Calculated properties

r²SCAN run on Ca2 Lu1 O6 Sb1 (R-3, no. 148) finished: electron mass (in the ab plane) = 0.45 m_e, electron mass (along c) = 0.40 m_e